Simulation summary

| compound | case | functional | remark | core-level C 1s binding-energy shift (relative to C bonded to 3 H and C in gaseous Hf(OiPr)4) [eV] | initial-state part of the C 1s shift (relative to C bonded to 3 H and C in gaseous Hf(OiPr)4) [eV] | final-state (screening) part of the C 1s shift (relative to C bonded to 3 H and C in gaseous Hf(OiPr)4) [eV] |
|---|---|---|---|---|---|---|
| α-cristobalite SiO2 (101) with silanol number α_OH = 4.9 nm⁻² (single silanols) | C atom (in C12H29HfO4; bonded to 3 H and C; one of 8 alike) of reacted Hf(OiPr)4 (turned into C12H29HfO4 (with H from the slab, on O)), coverage 0.61 × 10¹⁴ cm⁻² | r2SCAN ΔSCF on r2SCAN+rVV10 geometries | not checked against measurements; other products may be lower | -0.30 | 0.25 | -0.55 |